DFT results

* clean α-Al$_2$O$_3$(0001) slab, surface Al atom (bonded to 3 O, and to O of the adsorbate; 0.4 Å above the adsorbate-free surface's top heavy atom) beside reacted hexafluoroacetylacetone (enol) (split into C5HF6O2 (on Al) and H (on O)), surface concentration Γ = 0.73 nm⁻²: HSE06 ΔSCF on r2SCAN+rVV10 geometries (remark: its lab check passed, but had no case like this; its calibration, in a metal, may not carry over; other products may be lower) core-level Al 2p3/2 binding energy (from the vacuum level of the adsorbate-free surface, calibrated to one measured line) 79.39 eV